Simulation summary

We ran r2SCAN meta-GGA on Nb2O4Sr (Pbcm) and found that its volume is 13.4 Å³/atom.

When Gd5O12Sc3 (P-1) is calculated with r2SCAN meta-GGA (remark: without LO-TO splitting), the highest zone-center phonon frequency is 655 cm-1.

When the (10-14) facet of YBO3 (yttrium borate) (R-3c) is calculated with r2SCAN meta-GGA, the ionization energy is 6.18 eV.

When ZrGeO4 (I41/a) is calculated with r2SCAN, of the electrons alone, at long wavelengths, the birefringence is 0.060 and the refractive index is 2.132.

We ran G₀W₀@r2SCAN on AgZn3 (P-4m2) and found that its lifetime of electrons at 2 eV by G0W0 is 19.3 fs, its inelastic mean free path of electrons at 2 eV by G0W0 is 15.9 nm, its inelastic mean free path of electrons at 5 eV by G0W0 is 5.0 nm, its lifetime of holes at 2 eV by G0W0 is 15.7 fs and its inelastic mean free path of holes at 2 eV by G0W0 is 12.0 nm.

When Sc3ZrCoRh3SbTe3 (Cm) is calculated with r2SCAN+rVV10, the net magnetic moment is 0.00 μB/atom.

When AgBe4Cu5 (P4/m) is calculated with r2SCAN meta-GGA, the volume is 10.6 Å³/atom.

When F6Ni2Rb (Fd-3m) is calculated with r2SCAN meta-GGA, the contrast of the reflectance between polarisations at 555 nm is 0 points.